Calculated properties

Within HSE06, orthorhombic antiperovskite Ca3SiO (Pnma) is found to have a magnetic moment per atom of 0.00 μB per atom.
Within r²SCAN, MgRhSn2 (Cmcm) is found to have a magnetic moment per atom of 0.00 μB per atom.